Crystal & System & Functional & Remark & Result \\
\hline
dangling bond on a Si atom back-bonded to two Si atoms and one Ge atom near the interface of nitrided SiO2 with Si0.75Ge0.25(110) pseudomorphically strained to Si & in the Si0.75Ge0.25, 1.0 Å away from interface 2 & DFT-HSE06 & one site in one model; this method failed its lab check on Si and SiC & Et − Ev (0/-1), Si0.75Ge0.25 0.65 eV; trap level (0/-1) below EC of Si0.75Ge0.25 0.25 eV; thermodynamic transition level ε(0/-1) relative to the valence band maximum of amorphous SiO2 4.55 eV; (0/-1) charge transition level below the CBM of amorphous SiO2 2.92 eV \\
a Si dangling bond (backed by two Si and one Ge) near the interface of HfO2/SiO2 on Si0.75Ge0.25(001) strained to Si & 0.5 Å into the Si0.75Ge0.25 from interface 1, the upper (001) face of Si0.75Ge0.25 against SiO2 & TASK & one site in one model; the same calculation in HSE06 failed its lab check on Si and SiC & Et − Ev (0/-1), Si0.75Ge0.25 0.31 eV \\